Calculations on Nb2O3 [R-3] with GW (G0W0@HSE06) yield a computed band gap of 0.60 eV. Calculations on GdCl2 [No. 160] with r2SCAN+rVV10 yield a magnetisation of 1.20 T. Calculations on Rb2MoAs2O9 [P-1] with r2SCAN with spin–orbit coupling yield a r2SCAN gap with the coupling of 3.13 eV. With r2SCAN+rVV10, we obtain for BiPdIn2S6 [P21/m] a plasma frequency of 1.29 eV, a rms Fermi velocity of 4.21 ×10⁵ m/s, a resistivity times mean free path of 124 ×10⁻¹⁶ Ω m², a lowest plasma frequency of 0.07 eV, a highest plasma frequency of 2.23 eV and a resistivity times mean free path along best axis of 41.6 ×10⁻¹⁶ Ω m². With r2SCAN, we obtain for Ba5TaN4F2 [No. 38] an elastic constant (C44) of 15.3 GPa, an elastic constant (C55) of 21.7 GPa and an elastic constant (C66) of 23.7 GPa. With r2SCAN, we obtain for FeCoGa2 [No. 123] (remark: metallic, and in good metals electrons carry most of the heat) a bulk over shear modulus of 1.93, a longitudinal sound speed of 5.39 km/s, a transverse sound speed of 2.98 km/s, a mean sound speed of 3.32 km/s, a Debye temperature of 429 K and a minimum lattice thermal conductivity of 1.2 W/(m K). Calculations on C14H14BrNO5 [No. 4] with r2SCAN+rVV10 yield a nearest neighbours (C–H) of 1.08 Å, a nearest neighbours (C–O) of 1.21 Å, a nearest neighbours (O–N) of 1.22 Å, a nearest neighbours (C–C) of 1.38 Å and a nearest neighbours (C–Br) of 1.90 Å. With r2SCAN+rVV10, we obtain for AgIn3P2Te2 [No. 115] a gap slope with pressure of 62.2 meV/GPa, a computed gap slope with log volume of -3.49 eV, a computed least direct gap slope with log volume of -3.49 eV and a hydrostatic bulk modulus of 56.2 GPa.